DFT results

Within HSE06, Ca6Ni3Pd2Rh (Immm) is found to have a heat of formation of -0.26 eV/atom. Br6CsTlZr (R3) was studied in r²SCAN (remark: doubtful: it includes the strain energy of another functional's geometry), where its heat of formation equals -1.77 eV/atom. Within r2SCAN+rVV10, TlInF2 (Imma) is found to have a heat of formation of -1.86 eV/atom. LaPtZnAl2 (I4mm) was studied in PBEsol, where its heat of formation equals -0.77 eV/atom. Within r²SCAN, HNaTe (P2_1/m) is found to have a heat of formation of -0.49 eV/atom. Mo3WN2 (Pmm2) was studied in r²SCAN, where its heat of formation equals -0.33 eV/atom. BaAu3Ga2 (P6/mmm) was studied in PBEsol, where its heat of formation equals -0.49 eV/atom. Within optB88-vdW, CsGeI6Sb (P312) (remark: doubtful: it includes the strain energy of another functional's geometry) is found to have a heat of formation of -0.93 eV/atom. Within PET-OMat-S (machine-learned potential), ordered Sr0.5Ca0.5SnTe0.5S1.5 (Pm) is found to have a heat of formation of -1.14 eV/atom. HfZr4VN6 (P3m1) was studied in PET-OMat-S (machine-learned potential) (remark: not the ground state), where its heat of formation equals -1.66 eV/atom. ordered Na0.5K0.5Se0.5S0.5 (P3m1) was studied in PET-MAD-S 1.6 (machine-learned potential), where its heat of formation equals -0.98 eV/atom. F2GdO2Y (C2/m) was studied in PBEsol, where its heat of formation equals -3.90 eV/atom.